DFT results

1. aqueous conversion of [Co(C2O4)(H2O)4] (octahedral, quartet, ligand bound by 2 carboxyl O) to [Co(C2O4)(H2O)3] (trigonal bipyramidal, quartet, ligand bound by 2 carboxyl O), balanced by liquid water; ligand, in any protonation state: oxalate: ωB97M-V/SMD//B3LYP-D4 with no outer waters (remark: not checked against measurements) standard Gibbs free energy change at 25 °C 22.7 kJ/mol
2. methylated amorphous SiO2 with 2.8 Si-CH3/nm² and 1.4 OH/nm² (model of SiOCH), (3-aminopropyl)triethoxysilane adsorbed, in-plane cell area 1.45 nm²: transition-state theory on r2SCAN+rVV10 (remark: not checked against measurements; one patch of a glass that a learned potential made; the slab may have a lower form) Arrhenius activation energy for molecular desorption (250 °C) 1.30 eV, lg(A/s⁻¹) for desorption of the undissociated molecule, T = 250 °C 20.9, lg(k_des/s⁻¹), molecular desorption, T = 150 °C 5.4, lg(k_des/s⁻¹), molecular desorption, T = 250 °C 8.4, lg(k_des/s⁻¹), molecular desorption, T = 350 °C 10.4, lg(k_des/s⁻¹), molecular desorption, T = 450 °C 11.8
3. vapor-phase elimination of atomic N from CH2FCN to give CH2FC, parent molecule: fluoroacetonitrile: PBE0-D3(BJ)//ωB97X-D3(BJ) (remark: not checked against measurements) energy required to break the bond at T = 0 K 8.88 eV
4. isomerization of the cyclic adsorbate cyclo[CH(O)CHCHCHCH]* to ring-opened CHCHCHCHCHO* on Mo(110): RPBE//rev-vdW-DF2 (remark: not checked against measurements) surface reaction energy ΔE, each adsorbate in its own cell -0.37 eV
5. B-niobium(V) oxide, Ti interstitial (Ti_i): r2SCAN Q_Bader(Ti), q = +4 2.32 e
6. the gas-phase dissociative electron attachment e⁻ + (CH2SiH3)2 → SiH3CH2CH2SiH2 + H⁻, parent molecule: 1,4-disilabutane: ωB97M-V//ωB97X-D3(BJ) (remark: not checked against measurements) thermochemical onset at 0 K 3.19 eV
7. Ca–Br pair (neutral atoms, isolated), lowest state found, classical two-body scattering using the repulsive portion of V(R), COM collision energy: scalar-relativistic CCSD(T) (remark: not checked against measurements; less sure, as one determinant describes the pair poorly) transport cross section at 100 eV 4.28 Å², transport cross section at 300 eV 2.47 Å², transport cross section at 1000 eV 1.19 Å²
8. hydroxylated m-ZrO2(-111) slab carrying 4.5 bridging OH per nm², reaction C2H3O2* + H2O → AcOH + OH* at a full inhibitor layer of acetic acid (bound by AcOH + OH* → C2H3O2* + H2O; 4.5 per nm²), at a gas pressure of 10 Pa, in a 1.33 nm² simulation cell: transition-state theory on rev-vdW-DF2//r2SCAN+rVV10 (remark: r2SCAN+rVV10 missed its lab check on layers' densities and losses; a higher saddle may lie on the way; the saddle may be that of another motion) activation energy for reaction out of the adsorbed state from the Arrhenius equation at 250 °C 1.36 eV, decadic logarithm of the rate coefficient in s⁻¹ for reaction out of the adsorbed state at 250 °C -0.3, lg(k_rev/s⁻¹), T = 250 °C 11.4, log10 of the reaction probability per surface collision at 250 °C -7.7
9. reaction of Si(OH)3-N(SiH3)2 (SiN cluster model) with liquid water to break the Si-N bond, 3 additional explicit water molecules, pure water, direct pathway without an adduct, not the lowest path found: r2SCAN-D4/SMD//B3LYP-D4 (remark: this method missed its lab check; ωB97M-V's Si-N barriers are far below those from measured etch rates) ΔG‡ at 25 °C (maximum rise in G from the reactants or any prior minimum) 101.3 kJ/mol
10. Sc(CH3)Cp2 adsorbed on Al/Sc-terminated Al3Sc(111): rev-vdW-DF2 (remark: some starts fell apart, so it may be short-lived) longest intra-adsorbate Sc-H bond length 2.26 Å, maximum C–C bond distance in the adsorbate 1.43 Å
11. gas-phase dissociative electron attachment e⁻ + PtCp(OH) → Pt(OH)⁻ + Cp: B2GP-PLYP-D3(BJ)//ωB97X-D3(BJ) (remark: not checked against measurements) thermochemical onset at 0 K 1.82 eV
12. layered hexagonal (held flat) GaN with Sc on 50% of the cation sites, clamped to the wurtzite phase's (0001) plane at -2% biaxial strain, one quasi-random Ga24Sc24N48 cell: HSE06 on r2SCAN+rVV10 geometries (remark: not checked against measurements) energy relative to the wz film 303.8 meV per formula unit
13. amorphous-state HfF4, reaction HfCl3* + F* + HCl(g) → HfCl4* + HF(g) at a top Hf atom (originally bonded to 6 F), 1.39 nm² slab cell: rev-vdW-DF2//r2SCAN+rVV10 (remark: not checked against measurements; a state may be metastable; one site of one small amorphous model) reaction energy for uptake of the ligand 0.73 eV
14. (100) surface of β-ZrF4 with one ZrF4 unit added, ligand transfer F* + SiCl4 → Cl* + SiFCl3, which hands Cl to the added Zr atom (originally bonded to 6 F), 1.54 nm² slab cell: HSE06-D3(BJ)//r2SCAN+rVV10 (remark: r2SCAN+rVV10 missed its lab check on barriers) activation energy Ea, referenced to the adsorbed state 0.73 eV, energy of the transition state relative to the isolated reactants 0.20 eV, barrier for the reverse step, starting from the adsorbed products 0.97 eV, overall activation energy with desorption included, taken as the largest climb from any state to a later one 0.73 eV
15. SiH2Br adsorbed on Si/Ti-terminated C54-TiSi2(131) (axes a < b < c): rev-vdW-DF2 sum of net atomic Bader charges over the adsorbate -0.69 e, adsorbate-induced work function change, one adsorbate per 1.11 nm² 0.28 eV, highest-frequency harmonic mode of the adsorbate 2084 cm^-1
16. the reaction cyclo[C(CH3)(O)CHCHCHCH]* → CH3C(O)CHCHCHCH* on Ir(111): r2SCAN+rVV10//rev-vdW-DF2 (remark: the same calculation in rev-vdW-DF2 missed its lab check) forward activation barrier from the adsorbed reactant 0.77 eV
17. Sn adatom on suspended single-layer 1H-MoS2 with a single Nb_Mo substitution, relaxed adsorbed position, 81 atoms per periodic cell of the sheet: r2SCAN+rVV10 E_HOMO vs. vacuum level on the side with the atom -4.78 eV, energy of the lowest unoccupied state referenced to the atom-side vacuum level -4.02 eV
18. polar orthorhombic (Pca21) HfO2 with Ti on 6.25% of the cation sites, (001) film at -3% biaxial strain, one quasi-random Hf30Ti2O64 cell: LDA (remark: not checked against measurements) unit-cell dimension a 5.015 Å, b 4.809 Å, lattice parameter c 5.092 Å
19. rock-salt MgO with 2 Be for Mg in 16 formula units, one quasi-random cell, (001) film clamped to the lattice of NbN, space group P1, pseudocubic axes a ≤ b: PBEsol on r2SCAN+rVV10 geometries (remark: this method missed its lab check) clamped-ion permittivity ε∞,a 3.27, b-axis optical permittivity 3.27, high-frequency relative permittivity parallel to the c axis 3.13
20. Si(100)-(2×1), with one H on each dimer atom, carrying the product of Mo(CO)6 → Mo(CO)5* + CO, reaction Mo(CO)5* + H2 → Mo(CO)4(H2)* + CO, at a gas pressure of 10 Pa, in a 1.18 nm² simulation cell: transition-state theory on optB88-vdW//r2SCAN+rVV10 (remark: not checked against measurements) log10 of the rate coefficient for desorption of the gaseous product in s⁻¹ at 250 °C 13.0
21. CaMgSi2O6 with an amorphous structure, reaction Mg-O + H2O → Mg-OH + H-O of one molecule with one Mg-O bond, at one 2.01 Å bond picked as typical, with the attacked Mg bonded to 6 O, and the leaving O to 1 Si, 2 Mg and 1 Ca at angles of 100°, 110° and 126° to the bond, at the transition state: r2SCAN+rVV10 (remark: a learned potential made the glass; other bonds change too; the attacked bond doesn't fully break) imaginary-mode wavenumber with the rest of the host held rigid 520 cm^-1, separation between the Mg under attack and the departing O 2.06 Å, Mg(attacked)–O(molecule) distance 1.97 Å, separation of the migrating hydrogen from the molecule-derived oxygen 2.85 Å, distance between the leaving O and the transferred H 0.98 Å
22. initially bare GaAs(110), after adsorbing 8.9 Cl per nm², 1.35 nm² cell: HSE06//r2SCAN+rVV10 (remark: a rebuilt layer, which a real surface needn't reach; r2SCAN+rVV10 missed its lab check on level shifts) vacuum level shift relative to the unmodified surface, referenced to the electrostatic potential deep in the slab 1.00 eV
23. bcc Mo(110) / bcc W(110) junction, the lowest in energy of 3 small samples, listed from the bottom up, strained by up to 0.3%, close-packed rows parallel, with about 50% of the atoms exchanged at random between the two interfacial planes: PBEsol + Landauer transport (remark: the same calculation in r2SCAN missed its lab check on sharp joins of pure metals; the mixing is imposed, and needn't be stable) AR 0.247 fΩ m², electron reflection coefficient R (mean), bottom Mo side incidence 31.6 %, electron reflection coefficient R (mean), top W side incidence 8.37 %, Landauer conductance per unit cross-sectional area 0.8094 ×10¹⁵ S/m²
24. cubic Y2O3 (Ia-3), C on Y's site, on the 24d site with 6 O neighbours at a mean 2.28 Å: DD-RSH-CAM minimum C–O interatomic distance in charge state -3 1.49 Å, off-center displacement of C (charge state -3) 2.28 Å